formula, space group, system, method, result
α-quartz SiO2, -, "Ga(Si), charge -1", r²SCAN, average net Bader charge of 4 oxygen atoms at a distance of 1.8 Å from the defect centre -1.50 e; average net Bader charge of 4 silicon atoms at a distance of 3.1 Å from the defect centre 3.25 e; average net Bader charge of 4 oxygen atoms at a distance of 3.5 Å from the defect centre -1.63 e; average net Bader charge of 2 oxygen atoms at a distance of 3.6 Å from the defect centre -1.63 e; Bader charge of one O atom 4.0 Å from the defect center -1.63 e
"hydroxylated α-Al2O3(0001), with 15.3 bridging OH per nm²", -, "O atom (in a molecule with no bond to the surface; bonded to H and C; donating an H bond to O) of intact adsorbed HCOOH, coverage 0.73 per nm²", r2SCAN on r2SCAN+rVV10 geometries, ground-state q_Bader(O) -1.27 e; Bader charge of O with the core hole (hole charge included) -0.72 e; Bader electrons gained by the adsorbate upon core-hole creation (overestimates the charge transfer) 0.13
monoclinic HfO2, #14, "Sn(Hf)–H(i) pair, charge +1", r²SCAN, Bader charge of one O atom 1.1 Å from the defect center -1.32 e; Bader charge of one O atom 2.0 Å from the defect center -1.29 e; Bader charge of one O atom 2.1 Å from the defect center -1.34 e; Bader charge of one O atom 2.2 Å from the defect center -1.34 e; Bader charge of one O atom 2.6 Å from the defect center -1.29 e; Bader charge of one Hf atom 2.9 Å from the defect center 2.65 e